crystal	space group	theory	remark	result	lab value
double perovskite ReLa2LiO6	-	r²SCAN	-	maximum on-site magnetic moment 0.85 μB; magnetisation μ0M 0.00 T; energetic preference for ferromagnetism over the lowest-lying alternative ordering -3 meV per magnetic atom	-
triclinic VSr3O6	P-1	r²SCAN	-	maximum on-site magnetic moment 0.50 μB; magnetisation μ0M 0.04 T; modulus of the electron spin polarization P(EF) 2 %	-
TiV2	P6/mmm	r²SCAN	the magnetic order is undecided	maximum on-site magnetic moment 0.45 μB; magnetisation μ0M 0.15 T; modulus of the electron spin polarization P(EF) 16 %; energetic preference for ferromagnetism over the lowest-lying alternative ordering 2.6 meV per magnetic atom	-
triclinic V4MgO10	P-1	r2SCAN+U	-	maximum on-site magnetic moment 0.67 μB; magnetisation μ0M 0.00 T; energetic preference for ferromagnetism over the lowest-lying alternative ordering -5 meV per magnetic atom	-
cubic Al2Fe21B6	Fm-3m	r²SCAN	-	maximum on-site magnetic moment 3.05 μB; magnetisation μ0M 1.91 T; modulus of the electron spin polarization P(EF) 28 %; energetic preference for ferromagnetism over the lowest-lying alternative ordering 47 meV per magnetic atom	-
zinc blende CoO	-	r²SCAN	-	maximum on-site magnetic moment 2.29 μB; magnetisation μ0M 0.00 T; energetic preference for ferromagnetism over the lowest-lying alternative ordering -139 meV per magnetic atom	CoO (NaCl type, Fm-3m): ordered moment 3.8 μB (for Co, extrapolated to 0 K)
Ti5Fe3	P4/mmm	r²SCAN	the magnetic order is undecided	maximum on-site magnetic moment 0.64 μB; magnetisation μ0M 0.04 T; modulus of the electron spin polarization P(EF) 9.2 %; energetic preference for ferromagnetism over the lowest-lying alternative ordering 1 meV per magnetic atom	-
trigonal Ga3Fe2	P-3m1	r²SCAN	the magnetic order is undecided	maximum on-site magnetic moment 2.44 μB; magnetisation μ0M 0.00 T; modulus of the electron spin polarization P(EF) 0.00 %; energetic preference for ferromagnetism over the lowest-lying alternative ordering -2 meV per magnetic atom	-